DFT results

[GGA-PBEsol] Cu₃Te₂ in P4mm, biaxial ε_∥ = +3%, (001) plane: cell length a = 4.114 Å, c = 5.739 Å, density = 7.623 g/cm^3, avg. NN distance r_NN = 2.602 Å, min. Cu–1NN distance = 2.576 Å, maximum distance from Cu to its first-shell neighbors = 2.914 Å
[r²SCAN] tantalum nitride in I4₁md, biaxial ε_∥ = -0.5%, (110) plane: cell length a = 2.898 Å, c = 10.19 Å, density = 15.14 g/cm^3, avg. NN distance r_NN = 2.204 Å, min. Ta–1NN distance = 2.204 Å, maximum distance from Ta to its first-shell neighbors = 2.246 Å [experimental value: unstrained TaN (ε, hexagonal B35): density = 14.3 g/cm³]
[GGA-PBE] Bi₂ScAlO₆ in P4/mmm: cell length a = 3.960 Å, c = 7.776 Å, density = 7.980 g/cm^3, avg. NN distance r_NN = 2.080 Å
[r²SCAN] ordered Si₀.₅Ge₂.₅N₄ in Pm, biaxial ε_∥ = +1.5%, (010) plane: cell length a = 8.088 Å, lattice parameter b = 3.033 Å, c = 8.104 Å, density = 4.849 g/cm^3, avg. NN distance r_NN = 1.816 Å, min. Si–1NN distance = 1.754 Å
[GGA-PBE] CsRbPtCl₆ in F4̄3m, at 3 GPa: cell length a = 9.802 Å, density = 4.415 g/cm^3, avg. NN distance r_NN = 2.590 Å, min. Cs–1NN distance = 3.467 Å, maximum distance from Cs to its first-shell neighbors = 3.467 Å, ΔV/V = -16.12 %
[GGA-PBEsol] zinc germanium nitride in R3m: cell length a = 3.181 Å, c = 15.75 Å, density = 5.992 g/cm^3, avg. NN distance r_NN = 1.873 Å
[GGA-PBEsol] TaMoN₂ in Imm2, uniaxial strain ∥ [010]: +2.4%: cell length a = 2.881 Å, lattice parameter b = 11.74 Å, c = 4.891 Å, density = 12.24 g/cm^3, avg. NN distance r_NN = 2.196 Å, min. Ta–1NN distance = 2.192 Å
[DFT-LDA] SnSrHf2O6 in P4/mmm, at 12 GPa: cell length a = 3.995 Å, c = 7.996 Å, density = 8.580 g/cm^3, avg. NN distance r_NN = 2.160 Å, average distance from the Sn site to its 12 nearest neighbors = 2.848 Å